Computed values

Crystal & Symmetry & Case & Method & Remark & Average electron effective mass [m_e] \\
\hline
NaP3O8 & C2/m, No. 12 & - & DFT (LDA) & - & 0.99 \\
C10H6Cl2N2S2 & P-1, No. 2 & at 1 GPa & r2SCAN+rVV10 & - & 0.84 \\
Al4SiO8 & C2/m, No. 12 & -1.2% biaxial strain in the (001) plane & DFT-PBEsol & - & 0.40 \\
B-ditantalum pentoxide & - & -1.5% uniaxial strain along [100] & AK13 & doubtful & 1.57 \\